r2SCAN predicts that Sn3(P2O7)2 in P2_1/c has an average Bader charge of Sn of 1.96 e, an average Bader charge of P of 3.87 e and an average Bader charge of O of -1.53 e. r2SCAN gives Rh6Be5As in Cmmm a dNN(Rh–Be) of 2.33 Å and a dNN(Rh–As) of 2.45 Å.